Simulation summary

Stillinger-Weber (force field) run on ordered Hg₀.₄Cd₀.₆Te [R3m], (112̄0) plane strained biaxially by -1% finished: volume = 33.5 Å³ per atom
DFT (PBEsol) run on cubic SrMoO₃ finished: bulk modulus = 202 GPa
DFT (PBEsol) run on YCu₂AlGa [I4mm], external pressure of 20 GPa finished: volume = 14.5 Å³ per atom
DFT (PBEsol) run on V6GaFe [Pm-3] finished: formation energy = -0.22 eV per atom
DFT-LDA run on Rb₄MoS₄ [P4̄3m], applied [110]–[001] shear of +3.6% finished: magnetic moment = 0.22 μB per atom
DFT (PBEsol) run on Be4CdSnS6 [P2/m] (remark: without LO-TO splitting) finished: highest zone-center phonon = 493 cm⁻¹
HSE06 hybrid DFT run on Cu₃VS₃Te [R3m] finished: computed band gap = 1.72 eV
r2SCAN meta-GGA run on Zr₂S₃ [C2/m], ε_[100] = -2.25%, uniaxial finished: density of states within about 0.2 eV of the Fermi level = 0.453 states/eV per atom, energy relative to the unstrained cell = 4.063 meV/atom, uniaxial stress, positive in tension = -2.845 GPa